Computed values

SiMe3(NEt2) adsorbed on amorphous SiO2 with 4.1 F per nm², coverage 0.69 per nm², intact by ωB97M-V//r²SCAN+rVV10 (remark: not checked against measurements; one small patch, and a learned potential made the glass; the surface is metastable, as it has a lower form) → ΔE_ads (negative means binding) -0.72 eV